Calculated properties

[HSE] SrBiO2Br in P21/m, monoclinic: shortest distance between two atoms = 2.067 Å
[TM] Sc4AsSb2Bi in P2/m, monoclinic, neutral bismuth-on-arsenic antisite, 32-atom supercell, referenced to the pure elements (remark: doubtful: it includes the strain energy of another functional's geometry): formation energy = 1.1 eV
[HSE03] GdOCl in P4/nmm: theoretical band gap = 5.7 eV
[r2SCAN+D3(BJ)] Ba2TiRuO6 in Cmmm, orthorhombic, potassium-on-barium substitution, 1 in every 6 substituted: density of states within about 0.4 eV of the Fermi level = 0.168 states/eV per atom, spin polarisation near the Fermi level = -70.55 %, net spin moment of the cell = 7 μB, largest spin moment on one atom = 1.400 μB
[vdW-DF3-opt2] LaPtGe2 in P21/m: density of states within about 0.4 eV of the Fermi level = 0.391 states/eV per atom
[r²SCAN] MgRh4Ge6 in I-42m: lattice constant a = 6.437 Å, lattice constant c = 9.055 Å
[r²SCAN] W4Mo5 in I4/mmm, V substituting for W, 25% V: lattice constant a = 9.413 Å, lattice constant c = 3.140 Å, mean distance from the doped site to its 8 nearest neighbours = 2.704 Å, change in volume per atom = -1.907 %
[r²SCAN] CuBC4N4 in P-43m, Zn substituting for C, 1 in 16: net spin moment of the cell = 2 μB, largest spin moment on one atom = 1.093 μB
[r²SCAN] CaLa2Se4 in P2/m, monoclinic, neutral calcium monovacancy, 28-atom supercell: mean outward shift of the defect site's first shell of neighbours = 0.173 Å, largest shift of a host atom = 0.305 Å
[PET-OMat-S (machine-learned potential)] Rb2PtAs2 in Cmcm, orthorhombic, (100) slab, 6.6 Å thin film: surface energy = 0.1 J/m2
[GGA-PBEsol] Pt2Ni5 in I4/mmm, tetragonal, (001) slab, 12.0 Å thin film: surface energy = 2.0 J/m2
[HSE] BaGdO3 in R-3c, rhombohedral: theoretical band gap = 0.0 eV
[DFT-LDA] SnPtO4 in I41md, tetragonal: theoretical smallest direct gap = 0.760 eV
[r²SCAN] Ta3Pd in Cmmm, orthorhombic, (100) slab, 8.6 Å thin film: work function = 4.0 eV
[r2SCAN+D3(BJ)] ordered Sc0.5In0.5N in Pmc21, orthorhombic, tin-on-scandium substitution, 1 in every 8 substituted: substitution energy = 4.6 eV
[optB88-vdW] Sc5ZrIn4 in P4/mmm, tetragonal: density of states within about 0.2 eV of the Fermi level = 0.834 states/eV per atom
[PBEsol+DMFT] B2 MnPd in Pm-3m, cubic: largest lasting moment of a d shell in the paramagnet = 3.908 μB, largest instantaneous moment of a d shell = 3.993 μB
[HSE] TiO in P-62m, Lu substituting for Ti (3-fold site), 1 in 18: substitution energy = 0.6 eV
[r2SCAN+D3(BJ)+SOC] 6R-tantalum disulphide, germanium-on-sulfur substitution (site 3 of 4), 1 in every 16 substituted (remark: doubtful: it includes the strain energy of another functional's geometry): substitution energy = 3.7 eV
[r²SCAN] FrAsSe3 in P21, monoclinic, (100) slab, 19.8 Å thin film: electron affinity = 3.1 eV
[HSE] Cu2ZrS3, iodine-on-sulfur substitution (next to 2 Cu and 2 Zr) in a sheet, 1 in every 18 substituted: theoretical widest gap near the Fermi level = 1.154 eV, theoretical gap between filled and empty levels = 0.000 eV
[GGA-PBEsol] WMo2O6 in P42/mnm, tetragonal, (100) slab, 7.4 Å thin film: work function = 6.1 eV
[DFT-LDA] Sn7SiC4Ge4 in Cm, monoclinic (remark: doubtful: it includes the strain energy of another functional's geometry): formation energy = 0.5 eV/atom
[HISS] ordered In0.5Ga0.5F3 in R-3, rhombohedral, (11-20) slab, 5.2 Å thin film (remark: doubtful: it includes the strain energy of another functional's geometry): surface energy = 0.8 J/m2